## GaCuSSe (Cc, #9)
DFT-PBEsol results
vt (polycrystal): 2.578 km/s
elastic Debye temperature θD: 317.2 K

## NiFe (P4/nmm), (100) surface, 6.2 Å film
EAM (force field) results
surface energy σ: 1.97 J/m²

## GeSb2Se2Te2 (R3m, #160), sheet, 1L
PBE+D2 results
remark: doubtful
valence band maximum below the vacuum level: 5.74 eV

## WIn5AlO12 (P1, #1)
MACE-MPA-0+D3(BJ) (machine-learned potential) results
vt (polycrystal): 2.945 km/s
elastic Debye temperature θD: 428.3 K